Computed values

According to PET-OMat-S (machine-learned potential), Al<sub>8</sub>AsN<sub>7</sub> in F-43m has an energy of mixing from AlAs and AlN in the F-43m structure of 253.5 meV/atom, a Poisson's ratio (Hill average) of 0.255, a Vickers hardness (empirical estimate) of 14.19 GPa, a longitudinal speed of sound in a polycrystal of 9.220 km/s, a transverse speed of sound in a polycrystal of 5.289 km/s and an elastic Debye temperature of 763.8 K.